Formula  System  Method  Remark  Oxygen-17 quadrupolar coupling C_Q [MHz]
amorphous InGaZnO4 (a-InGaZnO4)  O atom (bonded to 2 In and 2 Zn; 2.81 Å from the defect) at an O vacancy holding one H (charge -1; as H on metal; the missing O was bonded to 3 In and 1 Ga; nearest metals Ga at 1.5 Å, Zn at 1.9 Å, Ga at 2.2 Å, Zn at 3.2 Å and Ga at 3.3 Å)  HSE06 on r2SCAN geometries  such values missed their lab check; a learned potential made the glass; metals trap two of the electrons, and in HSE06 such forms are almost never as stable as charge +1  4.01